When hexagonal ordered InGa0.5Al0.5O3 (P-6m2) (ε_biax = +2% in the (11-20) plane, all other strains zero) is calculated with GGA-PBEsol, the lowest zone-center optical phonon frequency (negative if imaginary) is 83.35 cm^-1, the ⟨ε∞⟩ is 4.395 and the polarization-averaged long-wavelength refractive index is 2.096.
When wurtzite CdSe (P63mc) (+3% uniaxial strain along [0001]) is calculated with PBEsol+D3(BJ), the lowest zone-center optical phonon frequency (negative if imaginary) is 31.78 cm^-1.
When cubic perovskite O3SnSr is calculated with GGA-PBEsol, the lowest zone-center optical phonon frequency (negative if imaginary) is 60.19 cm^-1, the ⟨ε∞⟩ is 4.304, the polarization-averaged long-wavelength refractive index is 2.075 and the extraordinary minus ordinary refractive index is 0.000.
We ran GGA-PBE on orthorhombic FeSTe (Pmn2_1) (+4.5% shear, axes [001] and [100]) and found that its lowest zone-center optical phonon frequency (negative if imaginary) is 122.0 cm^-1.